r²SCAN predicts that ZrC/In2AsP(110) has an interface energy per unit area of 0.239 J/m². r²SCAN predicts that Zn/CdSe(10-10) has an interface energy per unit area of 0.295 J/m². r²SCAN gives ZrN on Si(001) an interface energy per unit area of 1.99 J/m². r²SCAN predicts that TiN/CdSe(000-1) has an interface energy per unit area of 1.40 J/m². r²SCAN gives Li/GaP(001) an interface energy per unit area of -2.53 J/m². r²SCAN gives Au/BeTe(110) an interface energy per unit area of 0.877 J/m². r²SCAN predicts that Au/GaP(110) has an interface energy per unit area of 0.666 J/m². r²SCAN gives PtSi/InP(110) an interface energy per unit area of 0.792 J/m². r²SCAN predicts that Ag/AlGaSb2(110) has an interface energy per unit area of 0.674 J/m². r²SCAN predicts that W/Si(111) has an interface energy per unit area of 1.35 J/m². r²SCAN gives Ba/ZnS(001) an interface energy per unit area of -4.11 J/m². r²SCAN predicts that CoSi2/InP(110) has an interface energy per unit area of 1.53 J/m².